First-principles data

crystal & symmetry & functional & result \\
\hline
GaSiP3 & Pnma & r²SCAN & volume 18.2 Å³ per atom \\
V3Na2O7 & P-3 & r2SCAN+U & electron mass (in the ab plane) 10 m_e; electron mass (along c) 12 m_e \\